First-principles data

At the PBEsol level, Rb2InLuS4 (P2/m) shows an electron effective mass of 0.37 m_e.

According to rev-vdW-DF2, YTeI (Pmmn, #59) has an electron effective mass of 0.63 m_e.

According to LDA, Pb2CdO2I2 (C2/m, #12) (remark: doubtful) has an electron effective mass of 0.39 m_e.

At the r2SCAN level, ordered SnMgS1.5Se0.5 (Pmm2, #25) shows an electron effective mass of 0.48 m_e.

According to LDA, Y2Si2Se7 (C2/m) (remark: doubtful: the gap is so narrow that the bands may be inverted) has an electron effective mass of 0.29 m_e.

At the r2SCAN+D3(BJ) level, TeSe3O8 (Pm, #6) (remark: doubtful) shows an electron effective mass of 1.65 m_e.

According to PBEsol, B2NP (P-4m2) (remark: doubtful: the gap is so narrow that the bands may be inverted) has an electron effective mass of 0.23 m_e.

At the r2SCAN level, ordered Mg0.5Cd0.5S0.25Te0.75 (Cm, #8) shows an electron effective mass of 0.18 m_e.